Simulation summary

Within detailed balance with unit sticking on r²SCAN+rVV10//rev-vdW-DF2, Ti(N(CH3)2)4 adsorbed on Al-terminated γ-TiAl(110) (remark: the same calculation in rev-vdW-DF2 missed its lab check on binding energies; the slab's lower magnetic state isn't used) is found to have a log10 of the desorption rate constant in s⁻¹ (200 °C) of 4.9, a log10 of the desorption rate constant in s⁻¹ (300 °C) of 7.9 and a log10 of the desorption rate constant in s⁻¹ (400 °C) of 10.0.